Simulation summary

We ran r²SCANh on BaSr2Mg2As4 (C2/m) and found that its energy relative to the composition-weighted average of Ba3Mg2As4 and Sr3Mg2As4 in their C2/m forms is 26.46 meV atom⁻¹. We ran PET-OMat-S (machine-learned potential) on Ta4CoSi (I422) (ε_[110] = -1.6%, uniaxial) and found that its E(ε) − E(0) is 3.148 meV atom⁻¹ and its uniaxial stress (tension positive) is -3.966 GPa.